Formula, Case, Theory, Remark, Result
surface dissociation of adsorbed P2 to 2 adsorbed P atoms on the silicon-terminated (101̄2) facet of TaSi₂, -, rev-vdW-DF2, this method missed its lab check; the surface itself rearranges, activation energy (E_a) relative to the adsorbed reactant state 0.61 eV
"C54-TiSi₂(111), Si-terminated: cyclo[CH(SiCl)CHCHCHCH]* → cyclo[CH(Si)CHCHCHCH]* + Cl*", -, optB88-vdW//rev-vdW-DF2, the same calculation in rev-vdW-DF2 missed its lab check, activation energy (E_a) relative to the adsorbed reactant state 0.72 eV
Ta(NH)F₅* decomposition to TaF₅* and NH* over the N-terminated (101̄1) facet of epsilon-TaN, -, RPBE//rev-vdW-DF2, "the barrier may be far too high, as the path may not begin at the reactant's lowest pose", activation energy (E_a) relative to the adsorbed reactant state 0.67 eV
dissociation step *CHNH₂ → *NH₂ + *CH on the (111) facet of NiSi terminated by both Ni and Si, -, RPBE//rev-vdW-DF2, -, activation energy (E_a) relative to the adsorbed reactant state 0.68 eV
H loss from adsorbed Mo(NH₂)I₃ to give Mo(NH)I₃* and H* on β-Mo₂N(001) with Mo/N termination, -, optB88-vdW//rev-vdW-DF2, "the same calculation in rev-vdW-DF2 missed its lab check; the program warned about an electronic state; close to its periodic image, so may depend on the cell's size", activation energy (E_a) relative to the adsorbed reactant state 1.50 eV
CHNH₂* dissociation into NH₂* and CH* on F-precovered Ir(111) (9.7 F/nm²), in-plane cell area 1.03 nm², RPBE//rev-vdW-DF2, -, activation energy (E_a) relative to the adsorbed reactant state 1.45 eV; E_TS − E(separately adsorbed products) 1.06 eV; difference in gas-referenced transition-state energy between the covered and clean surfaces (covered − clean) -0.49 eV
"conversion of cyclo[CH₂CH₂CH₂CH₂CH]* to cyclo[CH₂CH₂CH₂CHCH]* + H* over RhSi(011) (MnP prototype, Si-terminated, axes b < a < c)", -, optB88-vdW//rev-vdW-DF2, the same calculation in rev-vdW-DF2 missed its lab check, activation energy (E_a) relative to the adsorbed reactant state 1.25 eV
the reaction CH3C(CH)CH3* → CH3C(C)CH3* + H* on Mo(110), -, RPBE//rev-vdW-DF2, -, activation energy (E_a) relative to the adsorbed reactant state 0.37 eV
reaction RuO₃(OH)* → RuO₄* + H* on Ru/Si-terminated CsCl-type RuSi(110), -, rev-vdW-DF2, this method missed its lab check, activation energy (E_a) relative to the adsorbed reactant state 1.38 eV
splitting of MoO(OH)Cl₂* into MoOCl₂* and OH* on the Mo₃Si(110) surface with silicon as the outermost layer, -, r2SCAN+rVV10//rev-vdW-DF2, the same calculation in rev-vdW-DF2 missed its lab check, activation energy (E_a) relative to the adsorbed reactant state 0.48 eV
dissociation step *CH₃N(CH₃)NH → *N(CH₃)₂ + *NH on the (100) facet of TiN terminated by both N and Ti, -, RPBE//rev-vdW-DF2, -, activation energy (E_a) relative to the adsorbed reactant state 0.92 eV
splitting of SiH₃SiH₂SiH₂* into SiH₂SiH₂* and SiH₃* on the NiSi₂(111) surface with silicon as the outermost layer, -, r2SCAN+rVV10//rev-vdW-DF2, the same calculation in rev-vdW-DF2 missed its lab check, activation energy (E_a) relative to the adsorbed reactant state 0.86 eV
"H atom transfer from adsorbed C₂H₂ to the Al-terminated θ-CuAl₂(001) surface, leaving CHC*", -, rev-vdW-DF2, this method missed its lab check, activation energy (E_a) relative to the adsorbed reactant state 1.57 eV; transition-state energy referenced to the vapor-phase reactant -0.65 eV
the reaction CH2C(C)C(C)CH2O* → CH2C(C)C(C)CH2* + O* on Ru(0001) precovered with 11.8 O per nm², 1.02 nm² cell, r2SCAN+rVV10//rev-vdW-DF2, the same calculation in rev-vdW-DF2 missed its lab check on clean surfaces' barriers, activation energy (E_a) relative to the adsorbed reactant state 0.84 eV; E_TS − E(separately adsorbed products) 1.62 eV; difference in gas-referenced transition-state energy between the covered and clean surfaces (covered − clean) 3.65 eV
the reaction COH* → OH* + C* on W(110), -, r2SCAN+rVV10//rev-vdW-DF2, the same calculation in rev-vdW-DF2 missed its lab check, activation energy (E_a) relative to the adsorbed reactant state 0.75 eV
CHNH* → HCN* + H* on Co(0001), -, optB88-vdW//rev-vdW-DF2, the same calculation in rev-vdW-DF2 missed its lab check, activation energy (E_a) relative to the adsorbed reactant state 1.19 eV